hydroxylated MgO(111), with 13.1 bridging OH per nm², surface O atom (bonded to H and 3 Mg, and to Hf of the adsorbate; donating 2 H bonds to O; 0.4 Å above the adsorbate-free surface's top heavy atom) beside intact adsorbed Hf(NMe2)4, coverage 1.09 per nm² | r2SCAN+rVV10 | O–H bond length: 0.97 Å | length of the shortest oxygen–magnesium bond: 2.26 Å | maximum O–Mg bond length: 2.33 Å | surface–adsorbate O–Hf bond length: 2.37 Å | H-to-acceptor separation in the shortest hydrogen bond donated to oxygen: 2.10 Å
OH-terminated m-HfO2(-111) (terminal OH: 2.3 nm⁻², bridging OH: 2.3 nm⁻²), surface O atom (bonded to H and Hf, and to Mo of the adsorbate; accepting an H bond from O; 0.1 Å above the adsorbate-free surface's top heavy atom) beside intact adsorbed Mo(NtBu)2(NMe2)2, adsorption density 0.57 nm⁻² | r2SCAN+rVV10 | O–H bond length: 0.96 Å | O–Hf bond length: 2.08 Å | surface–adsorbate O–Mo bond length: 2.43 Å | acceptor···H separation in the H bond accepted from O–H: 2.25 Å
clean (0001) surface of hexagonal La2O3, O atom (bonded to H and C, and to La of the surface) of intact adsorbed acetic acid, adsorption density 0.83 nm⁻² | r2SCAN+rVV10 (remark: at best metastable, as a reacted form is lower) | O–H bond length: 0.97 Å | O–C bond length: 1.48 Å | O–La(surf) bond length: 2.58 Å | perpendicular height above the outermost heavy atom of the adsorbate-free substrate: 1.9 Å
hydroxylated anatase TiO2(001), with 4.7 terminal OH per nm², surface O atom (bonded to H and Ti, and to Al of the adsorbate; donating an H bond to O; level with the adsorbate-free surface's top heavy atom) beside intact adsorbed AlMe2Cl, coverage 0.78 per nm² | r2SCAN+rVV10 (remark: the real surface's full reconstruction is left out; at best metastable, as a reacted form is lower) | O–H bond length: 1.02 Å | O–Ti bond length: 1.87 Å | surface–adsorbate O–Al bond length: 1.88 Å | H-to-acceptor separation in the H bond donated to oxygen: 1.48 Å
zincblende GaP, O_P–H_i pair, charge state +2, Cs symmetry | RPBE at r2SCAN's lattice | O–H bond length at the defect (64-site supercell, single k-point): 0.980 Å
amorphous Ta2O5 with 4.7 OH groups/nm², surface O atom (bonded to H and Ta, and to Ti of the adsorbate; 1.1 Å below the adsorbate-free surface's top heavy atom) beside the adsorbed product of the step O-Ti(NMe2)3* + H2O → O-Ti(NMe2)2(OH)* + HNMe2 (earlier: Ti(NMe2)4 binds at O-H and loses NMe2 as HNMe2), adsorption density 0.79 nm⁻² | r2SCAN+rVV10 (remark: one small patch, and a learned potential made the glass; the surface is metastable, as it has a lower form; the product may have lower forms) | O–H bond length: 0.97 Å | O–Ta bond length: 2.08 Å | surface–adsorbate O–Ti bond length: 2.08 Å
(0001) face of wurtzite-structure ZnO after hydroxylation, carrying 5.6 OH bridges per nm², surface O atom (bonded to H and 2 Zn; donating an H bond to O; 0.2 Å above the adsorbate-free surface's top heavy atom; one of 2 alike) beside intact adsorbed N2H4, adsorption density 0.92 nm⁻² | r2SCAN+rVV10 (remark: the slab has an unscreened polarization field; a bond of the surface opens) | O–H bond length: 0.97 Å | length of the shortest oxygen–zinc bond: 2.04 Å | maximum O–Zn bond length: 2.05 Å | H-to-acceptor separation in the H bond donated to oxygen: 2.22 Å